Simulation summary

Q: What does DFT (r2SCAN) give for R8 Si (remark: doubtful: it includes the strain energy of another functional's geometry)?
A: The energy with respect to the hexagonal diamond structure is 176.4 meV per atom.